r²SCAN+rVV10 gives a free-standing (111) film of 3 cation layers cut from polar orthorhombic (Pca21) ZrO2 (polar axis c, with 4 H2O taken up on each face and 1 × (H⁺ taken off on the positive face and H⁺ added on the negative face) per 46 Å² cell) (remark: not checked against measurements; some molecules are loosely bound and turn easily; sensitive to the arrangement of H; the k-mesh can miss a band edge) a surface ionization energy at the positive end of the polarization of 6.26 eV, an IE of the P⁻ face of 5.66 eV, an EA of the positively polarized surface of 1.53 eV, an electron affinity of the negative polar surface of 0.94 eV and a calculated bandgap (counting any surface states) of 4.7 eV. HSE06//r²SCAN+rVV10 gives fluorinated bixbyite In2O3(111), with 3.4 bridging F per nm², after adsorbing 2.3 HF per nm² (1.78 nm² cell) (remark: a rebuilt layer, which a real surface needn't reach) a modification-induced vacuum level shift, measured against the potential deep inside the slab of 0.25 eV. ωB97M-V//ωB97X-D3(BJ) predicts that the gas-phase dissociative electron attachment e⁻ + RhCp(CO)(PH3) → Rh(CO)(PH3) + Cp⁻ (remark: not checked against measurements) has a thermodynamic threshold energy at 0 K of 1.63 eV. ωB97M-V//r²SCAN+rVV10 predicts that the reaction O-H* + AlMe3 → O-AlMe2* + CH4 (AlMe3 = trimethylaluminium) at a full inhibitor layer of bis(dimethylamino)dimethylsilane (bound by SiMe2(NMe2)2 + H* → SiC4H12N* + C2H7N; 1.8 per nm²), less one molecule per cell, on amorphous Al2O3 with 7.2×10¹⁴ OH/cm² (slab cell with a surface area of 1.11 nm²) (remark: not checked against measurements; one patch of a glass that a learned potential made; the slab has a lower form) has a transition-state energy relative to the separated reactants of -0.90 eV, an activation energy from the adsorbed state of 0.88 eV, an increase in TS energy caused by the inhibitor, relative to the uninhibited surface, each at its best site of 0.44 eV, a ΔE, separated reactants → adsorbed products of -3.06 eV and a ΔE, separated reactants → separated products of -2.77 eV. ωB97M-V//ωB97X-D3(BJ) predicts that the gas-phase dissociation Ga(EtCp)Me2⁺ (rearranged) → GaMe2 + EtCp⁺ (remark: not checked against measurements; a ground state's spin is unsure) has a dissociation energy at 0 K of 3.47 eV. rev-vdW-DF2//r²SCAN+rVV10 gives the reaction O(surface) + F2(g) → 2 F(surface) + 1/2 O2(g) on rearranged F-containing amorphous SiO2 after replacement of 1.4 O/nm² with 2 F each (A = 1.45 nm² per surface cell) (remark: not checked against measurements; one patch of a glass that a learned potential made) an average reaction energy from zero to this coverage of -4.13 eV. TASK on r²SCAN geometries gives Si3Ge:Al (P-4m2, [Al] = 7.5×10²⁰ cm⁻³, 2.08% of Si sites) (ordered alloy, periodic array of neutral dopants, site beside 2 Si and 2 Ge, at the undoped r2SCAN lattice, site symmetry mm2, no spin-orbit coupling) (remark: not checked against measurements; another form is close in energy, and other methods may prefer it) a doping-induced valence band edge shift (aligned at the host cores) of 0.108 eV, an unfolded weight at the valence band edge E_v of 97 %, an Al character at the top of the valence band of 1.9 %, a shift of the conduction band minimum on doping, referenced to the host atomic cores of 0.058 eV, an unfolded weight at the conduction band edge E_c of 98 % and an aluminum character of the conduction band edge of 0.8 %. PBEsol gives Cr_i migration in o-HfO2 in Pca21, #29 (path: the lowest for long-range travel along one line, charge +3) (remark: the supercell may bias an open shell's anisotropy; not checked against measurements) a lowest principal value of the elastic dipole difference, saddle point minus orientation-averaged ground state (positive = expansive) of -14.2 eV, an intermediate principal value of the saddle-point elastic dipole tensor relative to the orientation-averaged ground state (positive = expansive) of -9.9 eV and a ΔP_max, largest principal elastic dipole of the transition state after subtracting the orientation-averaged ground-state dipole (positive for dilatation of the crystal) of 10.6 eV. B3LYP-D4/C-PCM with 12 explicit outer waters predicts that aqueous [Cd(H2O2)(OH)2(H2O)3] (octahedral, singlet, ligand bound by 1 OH, protonated at O and coordinated O; ligand, in any protonation state: peroxide) (remark: a species often fell apart among outer waters) has a mean bond length from Cd to the ligand's OH of 2.682 Å, an average Cd–OH bond length of 2.216 Å, an average Cd–O distance to the coordinated water molecules of 2.389 Å, a number of solute–H···OH₂ hydrogen bonds to the outer waters of 8 and a number of hydrogen bonds accepted from outer-sphere water molecules of 5. HISS gives W at the Hf position (WHf) in HfZrO4 in Pc, #7 (μ_tot(q = +1) = 1 μB, μ_tot(q = 0) = 2 μB) (remark: this method missed its lab check) a (+/0) level relative to the valence band maximum of 3.87 eV and a (+/0) level's depth below the conduction band minimum of 2.62 eV. r²SCAN+rVV10//rev-vdW-DF2 gives H2_ads + F_ads -> HF_ads + H_ads on t-WSi2(112) (Si-terminated) (remark: the same calculation in rev-vdW-DF2 missed its lab check) an E_act vs. separately adsorbed reactants of 1.73 eV. HSE06 (relaxed in HSE06) predicts that H_i in a-In-Sn-O (In:Sn = 9:1) (model 5 (153 atoms/cell)) (remark: a learned potential made the glass; the activation energy is too high, to judge by measurements) has a long-range migration barrier from the lowest-energy site, charge state +1 of 1.08 eV. transition-state theory on rev-vdW-DF2//r²SCAN+rVV10 predicts that the reaction Hf(NMe2)4 → C8H23HfN4* + H* (by C-H scission; Hf(NMe2)4 = tetrakis(dimethylamido)hafnium) at a full inhibitor layer of bis(dimethylamino)dimethylsilane (bound by SiMe2(NMe2)2 → SiC4H12N* + C2H6N*; 1.3 per nm²) on bare TiSi2 (C54) (001) (1.57 nm² slab cell, gas phase at 10 Pa) (remark: not checked against measurements; the slab has a lower form; with estimated vibrations) has an Arrhenius activation energy of the reaction from the adsorbed state at 250 °C of 1.53 eV, a log10[k(250 °C)/s⁻¹] for the adsorbed precursor state reacting of -6.7 and a log10 of the reaction probability per surface collision at 250 °C of -21.0. r2SCAN gives C on Si's site with added H near the interface of SiO2 on the polar faces of 4H-SiC (0.8 Å into the 4H-SiC from interface 1, the Si face, (0001), of 4H-SiC against SiO2) (remark: one site in one model; the passivant doesn't stay bonded at the defect; not checked against measurements) an E_bind of H (isolated-atom reference, positive = stable against loss of the atom), same charge 0 with and without the atom of 2.70 eV and a H removal energy referenced to the free atom at E_F = (E_c + E_v)/2 of 4H-SiC (positive if bound) of 2.70 eV. PW6B95-D3(BJ)//ωB97X-D3(BJ) gives the reactant complex of the gas-phase silylation Cu(Me-amd) + SiH4 → Cu(SiH3) + HMe-amd (singlet; HMe-amd: N,N'-dimethylacetamidine, Me-amd: N,N'-dimethylacetamidinate) (remark: not checked against measurements) an enthalpy relative to the separated reactants at 298 K of -87.7 kJ mol⁻¹. BEEF-vdW on rescaled rev-vdW-DF2 geometries gives one C atom filling a single Ni vacancy 2.1 Å beneath the Al/Ni-terminated (110) facet of NiAl (carbon relaxes away from the ideal site) (remark: the same calculation in rev-vdW-DF2 missed its lab check on pure metals; metastable, as the impurity lies over 1 eV lower away from the site) a substitution energy E_sub with μ_C = E(CH4) − 2 E(H2) in the gas phase and μ_Ni from FM bulk Ni of 4.62 eV and a segregation energy relative to the equivalent site 4.2 Å below the surface (negative if this site is favored) of -0.13 eV.